DFT results

According to r²SCAN+rVV10, tetragonal AgHg₂GaTe₄ (I4̄2m) has a shear modulus of 15 GPa and a Young's modulus of 41 GPa. According to r²SCAN+U, cubic MgFe₂O₄ (Fd3̄m) has a free path beyond which half of the heat is carried at 300 K by the Boltzmann equation in r2SCAN+U of 146.4 nm, a share of the heat-carrying phonons' scattering that is by four-phonon collisions at 300 K by the Boltzmann equation in r2SCAN+U of 4.9 % and a rise in the lattice thermal conductivity in r2SCAN+U at 300 K with one isotope of each element of 0.58 %. At the r2SCAN level, Zr2CuSb3 (P-4m2) shows a formation energy of -0.53 eV per atom. At the r²SCAN+rVV10 level, PtTe2 (P-3m1) shows a net magnetic moment of 0.00 μB per atom.